| formula | space group | functional | computed min. direct gap [eV] |
|---|---|---|---|
| In3BP3Sb | Amm2, no. 38 | evGW0@PBEsol | 0.762 |